Computed values

Within HSE06 hybrid DFT, CuAuGa2O4 (P-6m2) is found to have a calculated direct band gap of 2.90 eV and a calculated E_g (with SOC) of 1.38 eV.
Within HSE06 hybrid DFT, BaSrAlSbO6 (F-43m) is found to have a calculated direct band gap of 3.66 eV and a calculated E_g (with SOC) of 3.66 eV.
Within HSE06 hybrid DFT, Al7Sb2Te8 (C2) is found to have a calculated direct band gap of 2.50 eV and a calculated E_g (with SOC) of 2.39 eV.
Within HSE06 hybrid DFT, La5NaSi12O2N20 (#75) is found to have a calculated direct band gap of 4.47 eV, a density of 4.57 g cm⁻³ and a formation energy with respect to competing phases of 65 meV per atom.
Within HSE06 hybrid DFT, GeSi7C8 (R3m) is found to have a calculated direct band gap of 4.12 eV.
Within HSE06 hybrid DFT, Hf3AsN3 (#136) is found to have a calculated direct band gap of 1.04 eV.
Within HSE06 hybrid DFT, Al4C3 (#167) is found to have a calculated direct band gap of 1.28 eV.
In3Cd3As2PSe3 (#156) was studied in HSE06 hybrid DFT, where its calculated direct band gap equals 0.82 eV and its calculated E_g (with SOC) equals 0.69 eV.